DFT results

- open-framework Si (Si24): LDA polycrystalline shear modulus in the Voigt-Reuss-Hill approximation 46.22 GPa, aggregate Young's modulus Y (VRH) 116.7 GPa, energy relative to the diamond cubic phase 103.3 meV/atom, Poisson's ratio from the Hill-averaged bulk and shear moduli 0.263, Vickers hardness (empirical model) 6.980 GPa; vs experiment: Si (Fd-3m): Poisson's ratio = 0.28 (298 K); Si (diamond, Fd-3m): shear modulus = 67 GPa (298 K, in the (111) plane), Knoop hardness = 1150 kgf/mm² (300 K); Si (phase not stated): Young's modulus = 160 GPa (membrane material)